amorphous In-Ga-Zn oxide (In:Ga:Zn = 5:1:6), In atom (bonded to 5 O at 2.09 to 2.48 Å), defect-free, quenched sample 4; HSE06 on r²SCAN geometries (remark: such values missed their lab check, which had only other elements; a learned potential made the glass); quadrupole coupling C_Q of ¹¹⁵In 213 MHz
freestanding HfO2 membrane with (101) faces and 4 cation layers, derived from the polar oIII polymorph (Pca2_1), c as polar axis, F⁻ bound to the positive polar surface and F on O sites of the negative one, areal density 1 per 36 Å² each; r²SCAN+rVV10 (remark: not checked against measurements); surface stress along the cell's 5.01 Å edge (positive if tensile) -0.79 N/m; surface stress perpendicular to the cell's 5.01 Å edge (positive if tensile) 2.93 N/m; magnitude of the shear surface stress along the cell's 5.01 Å edge 0.11 N/m
CH2CH_ad → CH2_ad + CH_ad on ZrSi2(021) (Si-term., c < a < b); RPBE//rev-vdW-DF2 (remark: not checked against measurements); reaction energy (each species adsorbed separately) -0.10 eV
4H-SiC, erbium at the carbon position, Wyckoff 2a site, 4-fold coordinated by Si, mean neighbour distance 1.89 Å; r²SCAN with HSE06 band edges (remark: a further charge may be stable; a charge may not be stable; this method missed its lab check); highest stable charge 5 e